| crystal | symmetry | case | functional | remark | result |
|---|---|---|---|---|---|
| Ni5Sn | R32 | neutral Ni vacancy (next to 9 Ni and 3 Sn), 24-atom cell | r2SCAN | doubtful | net spin magnetization integrated over the cell 7.017 μ_B |
| NbN (niobium mononitride) | I4$_{1}$md, no. 109 | (110) surface plane, film thickness 7.1 Å | r2SCAN | - | EA 2.55 eV |
| Y$_{6}$CuBi$_{2}$ | P31m, no. 157 | - | LDA | - | density of states within about 0.4 eV of the Fermi energy 1.371 states/eV per atom; largest atomic spin magnetic moment 0.000 μ_B |
| MgSn$_{2}$As$_{2}$ | R$\bar{3}$m, no. 166 | (11$\bar{2}$0) surface plane, film thickness 6.1 Å | rVV10 | - | surface energy 0.65 J m⁻² |
| Ba$_{2}$YPdO$_{6}$ | Fm$\bar{3}$m, no. 225 | $\mathrm{Sc_{Y}}$ defect, 1 in every 4 substituted | HSE06 | doubtful: the cells may be in different spin or electronic states, so their differences needn't come from the stated change | density of states within about 0.4 eV of the Fermi energy 0.596 states/eV per atom |
| BeZn2Te3 | P3m1 | (11-20) surface, 8.4 Å film | r2SCAN | - | E$_{vac}$ − E$_{VBM}$ 5.51 eV |
| IrO2 | Pa-3 | C substituting for O, 1 in 16 | r2SCAN | - | length of lattice vector a 4.887 Å; mean dopant-site bond length (CN = 3) 1.945 Å; atomic volume change ΔΩ/Ω$_{0}$ 0.350 % |
| YPd$_{2}$Zn$_{4}$ | P4$_{2}$/mnm, no. 136 | (100) surface plane, film thickness 7.3 Å | HSE06 | - | calculated energy band gap 0.00 eV |